First-principles data

compound	space group	system	functional	remark	result
HfCo2Ga5	I4/mmm	(100) surface, 5.9 Å film	DFT-r2SCAN	doubtful	spin polarisation in the vicinity of the Fermi level -6.67 %
La2CoNiO6 (11-20)	R-3	slab thickness = 8.1 Å	DFT-PBEsol	doubtful	spin polarisation in the vicinity of the Fermi level -61.53 %
YbMn2Ge2 (100)	I4/mmm	slab thickness = 5.8 Å	DFT-PBEsol	-	spin polarisation in the vicinity of the Fermi level -38.63 %; maximum site-projected spin moment 2.731 μ_B
FeAl (001)	Imma	slab thickness = 16.3 Å	MS-PBEl	-	spin polarisation in the vicinity of the Fermi level -30.23 %; maximum site-projected spin moment 2.464 μ_B
Hf2CrB6 (10-10)	P6/mmm	slab thickness = 4.6 Å	DFT-PBEsol	-	spin polarisation in the vicinity of the Fermi level -3.12 %
UIrGa5	P4/mmm	neutral vacancy on the Ir sublattice (V_Ir), 28-atom supercell	TM	-	spin polarisation in the vicinity of the Fermi level 22.13 %; maximum site-projected spin moment 1.794 μ_B
TiMn2Pt3	Cmmm	(010) surface, 5.9 Å film	DFT-PBEsol	not the ground state	spin polarisation in the vicinity of the Fermi level -49.04 %; maximum site-projected spin moment 4.197 μ_B
Zr3CoAl3Sn2 (10-10)	P-62m	slab thickness = 6.0 Å	HSEsol	-	spin polarisation in the vicinity of the Fermi level 17.29 %; maximum site-projected spin moment 0.948 μ_B
Ni5GeS2	I4/mmm	O-for-S substitution (O_S), 1/8 substitution	DFT-r2SCAN	-	spin polarisation in the vicinity of the Fermi level 2.38 %; maximum site-projected spin moment 0.469 μ_B
Ta2Ru5Co	P4/mmm	neutral Ta vacancy (next to 4 Co and 8 Ru), 32-atom cell	DFT-r2SCAN	-	spin polarisation in the vicinity of the Fermi level -8.12 %; maximum site-projected spin moment 1.726 μ_B
AuCr4GaS8	F-43m	Co-for-Au substitution (Co_Au), 1/4 substitution	DFT-PBEsol	not the ground state; doubtful	spin polarisation in the vicinity of the Fermi level 12.80 %
AgMnSe2 (11-20)	P-3m1	slab thickness = 3.8 Å	r2SCAN+rVV10	-	spin polarisation in the vicinity of the Fermi level 93.60 %; maximum site-projected spin moment 4.031 μ_B
EuHg	Pm-3m	(110) surface, 13.4 Å film	HISS	-	spin polarisation in the vicinity of the Fermi level -6.32 %; maximum site-projected spin moment 7.059 μ_B
PtNiCu2	I4/mmm	Co-for-Ni substitution (Co_Ni), 1/8 substitution	DFT-HSE06	doubtful	spin polarisation in the vicinity of the Fermi level -17.07 %; total spin magnetic moment of the cell 9.88 μ_B
Sc5Ge3	Fmmm	Mn-for-Sc substitution (Mn_Sc) (14-fold site), 1/20 substitution	DFT-r2SCAN	-	spin polarisation in the vicinity of the Fermi level 25.34 %; total spin magnetic moment of the cell 8.584 μ_B; maximum site-projected spin moment 4.100 μ_B
IrCo4Ag3 (11-20)	P3m1	slab thickness = 4.0 Å	DFT-r2SCAN	doubtful	spin polarisation in the vicinity of the Fermi level -34.95 %
BaSrFeO4	Cmcm	-	DFT-PBEsol	doubtful	spin polarisation in the vicinity of the Fermi level -64.13 %
Sc2CoGa	Fm-3m	neutral Sc-on-Ga antisite (Sc_Ga), 32-atom supercell	r2SCAN+rVV10	not the ground state	spin polarisation in the vicinity of the Fermi level -5.78 %; total spin magnetic moment of the cell 6.443 μ_B; maximum site-projected spin moment 1.631 μ_B
monoclinic BaIrO3	C2/m	Sb-for-Ir substitution (Sb_Ir) (site 3 of 4), 1/6 substitution	DFT-r2SCAN	doubtful: the average over energy may be far from the value at the Fermi level itself, and can even change the other way	spin polarisation in the vicinity of the Fermi level -23.25 %
L21 NbCo2Al	-	-	optB88-vdW	doubtful: the average over energy may be far from the value at the Fermi level itself, and can even change the other way	spin polarisation in the vicinity of the Fermi level 17.75 %
CmPd3	-	(111)-cut slab, thickness ca. 7 Å, Cm → Pb substitution at the outermost Cm positions	DFT-r2SCAN	-	spin polarisation in the vicinity of the Fermi level 1.50 %; maximum site-projected spin moment 6.510 μ_B
CrCo2Ga	Fm-3m	Si-for-Ga substitution (Si_Ga), 1/8 substitution	DFT-r2SCAN	-	spin polarisation in the vicinity of the Fermi level 65.66 %; total spin magnetic moment of the cell 25.44 μ_B; maximum site-projected spin moment 1.876 μ_B
Ba3Ti4O9	R-3m	Cs-for-Ba substitution (Cs_Ba) (12-fold site), 1/6 substitution	DFT (LDA)	doubtful: the run may have ended in a false, metastable or unconverged electronic or spin state	spin polarisation in the vicinity of the Fermi level 0.73 %; total spin magnetic moment of the cell 0.290 μ_B; maximum site-projected spin moment 0.052 μ_B
BaMn2PAs	I4mm	-	DFT-r2SCAN	-	spin polarisation in the vicinity of the Fermi level 6.10 %; maximum site-projected spin moment 2.957 μ_B